O on P's site in zinc-blende InP in F-43m (with the pure elements as reservoirs) was studied in hybrid DFT (HSE06) (remark: not checked against measurements), where its defect formation energy E^f for a mid-gap Fermi level equals -0.49 eV, its favored charge state for the Fermi level at the gap center equals 1 e, its formation energy at the VBM for charge state +1 equals -1.20 eV and its formation energy at the VBM for charge state -1 equals 1.11 eV. Within rev-vdW-DF2 with HSE06 band edges, interstitial C in In4AsP3 in P-43m (an ordered alloy, with the pure elements as reservoirs) (remark: a lower state may be missing; not checked against measurements) is found to have a defect formation energy E^f for a mid-gap Fermi level of 4.34 eV and a favored charge state for the Fermi level at the gap center of 1 e. Within r2SCAN with HSE06 band edges, interstitial Ta in CuAu-ordered GaAlAs2 in P-4m2 (an ordered alloy, with the pure elements as reservoirs) (remark: a lower state may be missing; not checked against measurements) is found to have a defect formation energy E^f for a mid-gap Fermi level of 3.71 eV and a favored charge state for the Fermi level at the gap center of 1 e. Within r2SCAN with HSE06 band edges, an Al interstitial in ordered Ge$_{0.25}$Si$_{0.75}$ in P$\bar{4}$m2, #115 (chemically ordered alloy, elemental reservoirs (Δμ$_i$ = 0 for all species)) (remark: a lower state may be missing; not checked against measurements) is found to have a defect formation energy E^f for a mid-gap Fermi level of 2.71 eV and a favored charge state for the Fermi level at the gap center of 1 e. Au at a substitutional site in Ge-I (μ$_i$ = μ$_i$(pure element) for every species) was studied in r2SCAN with HSE06 band edges (remark: an unsure finite-size correction; not checked against measurements), where its defect formation energy E^f for a mid-gap Fermi level equals 1.24 eV and its favored charge state for the Fermi level at the gap center equals -1 e. Within r2SCAN with HSE06 band edges, Fe replacing Ti in anatase TiO$_2$ in I4$_1$/amd, #141 (μ$_i$ = μ$_i$(pure element) for every species) (remark: not checked against measurements) is found to have a defect formation energy E^f for a mid-gap Fermi level of 6.28 eV and a favored charge state for the Fermi level at the gap center of -1 e. Ta replacing Ti in Pb$_2$ZrTiO$_6$ in R3m, #160 (μ$_i$ = μ$_i$(pure element) for every species) was studied in r2SCAN with HSE06 band edges (remark: not checked against measurements), where its defect formation energy E^f for a mid-gap Fermi level equals -0.36 eV and its favored charge state for the Fermi level at the gap center equals 1 e. Gd on In's site in bixbyite In2O3 in Ia-3 (on the 24d site with 6 O neighbours at a mean 2.19 Å, with the pure elements as reservoirs) was studied in r2SCAN with HSE06 band edges (remark: the guest's 4f shell is frozen; not checked against measurements), where its defect formation energy E^f for a mid-gap Fermi level equals -4.29 eV and its favored charge state for the Fermi level at the gap center equals 0.00 e. A Fe interstitial in rutile SnO$_2$ in P4$_2$/mnm, #136 (μ$_i$ = μ$_i$(pure element) for every species) was studied in rev-vdW-DF2 with HSE06 band edges (remark: a lower state may be missing; an unsure finite-size correction; not checked against measurements), where its defect formation energy E^f for a mid-gap Fermi level equals -0.07 eV and its favored charge state for the Fermi level at the gap center equals 3 e. Rh replacing Si in 4H-SiC (substitution at the 2b Wyckoff site, 4-fold coordinated by carbon, mean distance 1.89 Å, chemical potentials set to those of the pure elements) was studied in rev-vdW-DF2 with HSE06 band edges (remark: not checked against measurements), where its defect formation energy E^f for a mid-gap Fermi level equals 4.35 eV and its favored charge state for the Fermi level at the gap center equals 1 e. Ni replacing Pb in tetragonal PbTiO$_3$ in P4mm, #99 (μ$_i$ = μ$_i$(pure element) for every species) was studied in hybrid DFT (HSE06) (remark: a hybrid suits this metal reservoir poorly; not checked against measurements), where its defect formation energy E^f for a mid-gap Fermi level equals 0.20 eV, its favored charge state for the Fermi level at the gap center equals 0.00 e, its formation energy at the VBM for charge state +1 equals -0.23 eV, its formation energy at the VBM for charge state 0 equals 0.20 eV, its formation energy at the VBM for charge state -1 equals 2.51 eV and its formation energy at the VBM for charge state -2 equals 5.53 eV. Within r2SCAN+rVV10 with HSE06 band edges, Ta replacing W in 2H-WS$_2$ in P6$_3$/mmc, #194 (μ$_i$ = μ$_i$(pure element) for every species) (remark: not checked against measurements) is found to have a defect formation energy E^f for a mid-gap Fermi level of -1.45 eV and a favored charge state for the Fermi level at the gap center of -1 e. Within hybrid DFT (HSE06), Nb replacing Si in sinoite (Si$_2$ON$_2$) (μ$_i$ = μ$_i$(pure element) for every species) (remark: a hybrid suits this metal reservoir poorly; not checked against measurements) is found to have a defect formation energy E^f for a mid-gap Fermi level of 2.83 eV, a favored charge state for the Fermi level at the gap center of 0.00 e, a formation energy at the VBM for charge state +1 of -0.31 eV, a formation energy at the VBM for charge state 0 of 2.83 eV, a formation energy at the VBM for charge state -1 of 7.52 eV and a formation energy at the VBM for charge state -2 of 13.20 eV. Zn replacing Ga in monoclinic Ga$_2$O$_3$ (4i Wyckoff site, 4 O neighbours, mean distance 1.85 Å, chemical potentials set to the elemental phases) was studied in hybrid DFT (HSE06) (remark: a lower state may be missing; not checked against measurements), where its defect formation energy E^f for a mid-gap Fermi level equals 2.48 eV, its favored charge state for the Fermi level at the gap center equals -1 e, its formation energy at the VBM for charge state +1 equals 2.88 eV, its formation energy at the VBM for charge state 0 equals 3.61 eV and its formation energy at the VBM for charge state -1 equals 4.59 eV. Within r2SCAN with HSE06 band edges, Mg replacing Ta in B-Ta$_2$O$_5$ (μ$_i$ = μ$_i$(pure element) for every species) (remark: not checked against measurements) is found to have a defect formation energy E^f for a mid-gap Fermi level of 4.81 eV and a favored charge state for the Fermi level at the gap center of -3 e. Within rev-vdW-DF2 with HSE06 band edges, Fe replacing Ti in tausonite (SrTiO$_3$) (μ$_i$ = μ$_i$(pure element) for every species) (remark: not checked against measurements) is found to have a defect formation energy E^f for a mid-gap Fermi level of 6.22 eV and a favored charge state for the Fermi level at the gap center of 1 e. Within hybrid DFT (HSE06), Ta replacing B in zinc-blende BP (μ$_i$ = μ$_i$(pure element) for every species) (remark: a hybrid suits this metal reservoir poorly; not checked against measurements) is found to have a defect formation energy E^f for a mid-gap Fermi level of 5.82 eV, a favored charge state for the Fermi level at the gap center of 0.00 e, a formation energy at the VBM for charge state +2 of 4.55 eV, a formation energy at the VBM for charge state +1 of 5.13 eV and a formation energy at the VBM for charge state 0 of 5.82 eV. Within hybrid DFT (HSE06), La on As's site in As2Se3 in C2/m (on the 4i site with 3 Se neighbours at a mean 2.47 Å, with the pure elements as reservoirs) (remark: a hybrid suits this metal reservoir poorly; not checked against measurements) is found to have a defect formation energy E^f for a mid-gap Fermi level of -5.06 eV, a favored charge state for the Fermi level at the gap center of 0.00 e and a formation energy at the VBM for charge state 0 of -5.06 eV. Pb on C's site in C in Fd-3m (with the pure elements as reservoirs) was studied in r2SCAN with HSE06 band edges (remark: not converged with the cell's size; not checked against measurements), where its defect formation energy E^f for a mid-gap Fermi level equals 17.44 eV and its favored charge state for the Fermi level at the gap center equals 0.00 e. An Ag interstitial in zinc-blende AlAs (μ$_i$ = μ$_i$(pure element) for every species) was studied in hybrid DFT (HSE06) (remark: a lower state may be missing; not checked against measurements), where its defect formation energy E^f for a mid-gap Fermi level equals 1.82 eV, its favored charge state for the Fermi level at the gap center equals 1 e, its formation energy at the VBM for charge state +1 equals 0.77 eV and its formation energy at the VBM for charge state 0 equals 2.75 eV. A C interstitial in cubic ZnTe (under the most favourable growth conditions for the dopant, Δμ_C = 0 eV relative to the elemental phase) was studied in r2SCAN+rVV10 with HSE06 band edges (remark: a lower state may be missing; not checked against measurements), where its defect formation energy E^f for a mid-gap Fermi level equals 5.33 eV. Y on Zr's site in PbZrO3 in Pbam (with the pure elements as reservoirs) was studied in hybrid DFT (HSE06) (remark: a hybrid suits this metal reservoir poorly; not checked against measurements), where its defect formation energy E^f for a mid-gap Fermi level equals 0.86 eV, its favored charge state for the Fermi level at the gap center equals -1 e and its formation energy at the VBM for charge state -1 equals 2.81 eV. Within r2SCAN with HSE06 band edges, Mg on Ti's site in tetragonal BaTiO3 in P4mm (with the pure elements as reservoirs) (remark: the perfect host is probably unstable at 0 K; not checked against measurements) is found to have a defect formation energy E^f for a mid-gap Fermi level of 3.81 eV and a favored charge state for the Fermi level at the gap center of -2 e. W on B's site in cubic BAs in F-43m (with the pure elements as reservoirs) was studied in hybrid DFT (HSE06) (remark: a hybrid suits this metal reservoir poorly; not checked against measurements), where its defect formation energy E^f for a mid-gap Fermi level equals 5.78 eV, its favored charge state for the Fermi level at the gap center equals 0.00 e, its formation energy at the VBM for charge state +1 equals 5.21 eV, its formation energy at the VBM for charge state 0 equals 5.78 eV and its formation energy at the VBM for charge state -1 equals 6.77 eV. Sn replacing Zr in tetragonal ZrO$_2$ (μ$_i$ = μ$_i$(pure element) for every species) was studied in hybrid DFT (HSE06) (remark: a hybrid suits this metal reservoir poorly; not checked against measurements), where its defect formation energy E^f for a mid-gap Fermi level equals 6.22 eV, its favored charge state for the Fermi level at the gap center equals 0.00 e, its formation energy at the VBM for charge state 0 equals 6.22 eV and its formation energy at the VBM for charge state -2 equals 15.09 eV. A Cr interstitial in zinc-blende AlP (μ$_i$ = μ$_i$(pure element) for every species) was studied in r2SCAN with HSE06 band edges (remark: a lower state may be missing; not checked against measurements), where its defect formation energy E^f for a mid-gap Fermi level equals 1.28 eV and its favored charge state for the Fermi level at the gap center equals 1 e. Within hybrid DFT (HSE06), Be replacing Zn in wurtzite ZnO in P6$_3$mc, #186 (μ$_i$ = μ$_i$(pure element) for every species) (remark: not checked against measurements) is found to have a defect formation energy E^f for a mid-gap Fermi level of -2.09 eV, a favored charge state for the Fermi level at the gap center of 0.00 e and a formation energy at the VBM for charge state 0 of -2.09 eV. Ta replacing Al in ordered In$_{0.75}$Al$_{0.25}$As in P$\bar{4}$3m, #215 (chemically ordered alloy, elemental reservoirs (Δμ$_i$ = 0 for all species)) was studied in hybrid DFT (HSE06) (remark: a hybrid suits this metal reservoir poorly; not checked against measurements), where its defect formation energy E^f for a mid-gap Fermi level equals 2.13 eV, its favored charge state for the Fermi level at the gap center equals 1 e, its formation energy at the VBM for charge state +2 equals 1.15 eV, its formation energy at the VBM for charge state +1 equals 1.61 eV and its formation energy at the VBM for charge state 0 equals 2.44 eV. Interstitial Cr in rutile GeO2 in P42/mnm (with the pure elements as reservoirs) was studied in r2SCAN with HSE06 band edges (remark: a lower state may be missing; an unsure finite-size correction; not checked against measurements), where its defect formation energy E^f for a mid-gap Fermi level equals 0.02 eV and its favored charge state for the Fermi level at the gap center equals 3 e. Interstitial Pt in diamond cubic Si in Fd-3m (with the pure elements as reservoirs) was studied in rev-vdW-DF2 with HSE06 band edges (remark: a lower state may be missing; not checked against measurements), where its defect formation energy E^f for a mid-gap Fermi level equals 1.28 eV and its favored charge state for the Fermi level at the gap center equals 0.00 e. P replacing O in quartz (SiO$_2$) in P3$_2$21, #154 (μ$_i$ = μ$_i$(pure element) for every species) was studied in rev-vdW-DF2 with HSE06 band edges (remark: not converged with the cell's size; not checked against measurements), where its defect formation energy E^f for a mid-gap Fermi level equals 6.61 eV and its favored charge state for the Fermi level at the gap center equals 0.00 e. C replacing Se in cristobalite-like GeSe$_2$ in I$\bar{4}$2d, #122 (μ$_i$ = μ$_i$(pure element) for every species) was studied in rev-vdW-DF2 with HSE06 band edges (remark: not checked against measurements), where its defect formation energy E^f for a mid-gap Fermi level equals 3.91 eV and its favored charge state for the Fermi level at the gap center equals -1 e.